Calculated properties

Compound, Space group, System, Theory, Average transverse strain [%]
hafnium titanium silicide HfTiSi, "P4/nmm, tetragonal", [110] axis strained uniaxially by +1.6%, r²SCAN, -0.321